Computed values

According to r2SCAN, tetragonal CeCu2GdO2Te2 in P4mm has an energy of formation of -2.0 eV/atom.